DFT results

Compound & Symmetry & experimental value & Theory & Result \\
\hline
La$_2$Pt$_2$In & P4/mbm & - & DFT-r2SCAN & density 10.49 g/cm^3; cohesive energy (E$_{coh}$) 5.49 eV atom⁻¹; density of states at the Fermi level 0.607 per eV per atom \\
RbAlMo$_2$O$_8$ & C2/m & - & DFT-r2SCAN & density 3.53 g/cm^3; E$_{hull}$ (compound itself excluded from the hull) -18 meV atom⁻¹; cohesive energy (E$_{coh}$) 5.63 eV atom⁻¹ \\
HfGe$_2$ & Cmcm & - & DFT-r2SCAN & density 10.08 g/cm^3; E$_{hull}$ (compound itself excluded from the hull) -20 meV atom⁻¹; cohesive energy (E$_{coh}$) 5.19 eV atom⁻¹; density of states at the Fermi level 0.27 per eV per atom \\
YZrBi & P4/nmm & - & DFT-PBE & density 8.03 g/cm^3; E$_{hull}$ (compound itself excluded from the hull) 24 meV atom⁻¹; cohesive energy (E$_{coh}$) 4.89 eV atom⁻¹; density of states at the Fermi level 0.93 per eV per atom \\
W$_2$P$_3$ & C2/m & - & DFT-r2SCAN & density 9.83 g/cm^3; E$_{hull}$ (compound itself excluded from the hull) 15 meV atom⁻¹; cohesive energy (E$_{coh}$) 5.62 eV atom⁻¹; density of states at the Fermi level 0.30 per eV per atom \\
TlBeF5 & I-4 & - & r2SCAN+rVV10 & density 5.81 g/cm^3; E$_{hull}$ (compound itself excluded from the hull) 48 meV atom⁻¹; cohesive energy (E$_{coh}$) 4.17 eV atom⁻¹ \\
Y$_6$WO$_{12}$ & R$\bar{3}$ & Y6WO12 (Fm-3m): density 6000 kg/m³ & DFT-r2SCAN & density 5.89 g/cm^3; E$_{hull}$ (compound itself excluded from the hull) -17 meV atom⁻¹; cohesive energy (E$_{coh}$) 7.14 eV atom⁻¹ \\
Ag$_4$TiTe$_4$ & P$\bar{4}$3m & - & r2SCAN+rVV10 & density 6.37 g/cm^3; cohesive energy (E$_{coh}$) 3.34 eV atom⁻¹ \\
Ca$_2$ZrNbSb$_2$ & P$\bar{4}$m2 & - & DFT-r2SCAN & density 5.46 g/cm^3; E$_{hull}$ (compound itself excluded from the hull) 101 meV atom⁻¹; cohesive energy (E$_{coh}$) 4.36 eV atom⁻¹; density of states at the Fermi level 0.39 per eV per atom \\
IrGe & Pnma & - & DFT-r2SCAN & density 14.08 g/cm^3; E$_{hull}$ (compound itself excluded from the hull) -15 meV atom⁻¹; cohesive energy (E$_{coh}$) 5.84 eV atom⁻¹; density of states at the Fermi level 0.51 per eV per atom \\
CsAc2Ag5Sn & P-6m2 & - & DFT-r2SCAN & density 7.41 g/cm^3; E$_{hull}$ (compound itself excluded from the hull) 32 meV atom⁻¹; cohesive energy (E$_{coh}$) 3.12 eV atom⁻¹; density of states at the Fermi level 0.34 per eV per atom \\
Li$_2$CaO$_2$ & P$\bar{3}$m1 & - & DFT-r2SCAN & density 2.75 g/cm^3; E$_{hull}$ (compound itself excluded from the hull) 17 meV atom⁻¹; cohesive energy (E$_{coh}$) 4.64 eV atom⁻¹ \\